Simulation summary

crystal	symmetry	theory	energy of formation [eV/atom]
Cs2CaCl4	I4/mmm	r2SCAN meta-GGA	-2.5
Na2Hf5N6	R-3m	r2SCAN meta-GGA	-1.6
CaTa2N2	R-3m, rhombohedral	r2SCAN meta-GGA	-1.2
CaY4Ge4Te	Pmmn, orthorhombic	r2SCAN meta-GGA	-1.1
BiMg2ZnTe5	P3m1, trigonal	rev-vdW-DF2	-0.4
Sr3Pt2Sb2HI	R3m, rhombohedral	r2SCAN+rVV10	-1.2
CsZr4Ga2Sb2	Cmmm, orthorhombic	r2SCAN meta-GGA	-0.8
Ni2Pd5O12	P2/m, monoclinic	r2SCAN+U	-0.7
Cs6As2Se7	P2_1, monoclinic	HSE06+D3	-1.0
Ca7Mg2Te4Se5	R-3m, rhombohedral	r2SCAN meta-GGA	-1.8
Y3Cu5	Cmcm, orthorhombic	DFT-LDA	-0.2
GaAlO3	R-3, rhombohedral	HSE06 hybrid DFT	-2.5